Computed values

C9H17NO6 (P21, no. 4)
functional: r2SCAN+rVV10 shifted to the HSE06 gap
index of refraction at 589 nm along a principal axis tilted 37° from a: 1.57
n at 589 nm along the indicatrix axis 47° from the crystallographic c axis: 1.62
refractive index along the b axis at 589 nm: 1.62